Simulation summary

HO₂⁻ cleavage of the Si–N bond in Si(NHSiH₃)(OH)₂–NHSiH₃ (Si3N4 cluster model) in aqueous solution, without O–O bond scission, 3 further explicit waters, etchant at 1 mol/L, associative path | PBE0-D3(BJ)/SMD//B3LYP-D4 (remark: this method missed its lab check; the change with temperature is unreliable; ωB97M-V's Si-N barriers are far below those from measured etch rates) | log10 of the Eyring rate per bond in s⁻¹ (80 °C, 1 mol/L of etchant) 3.5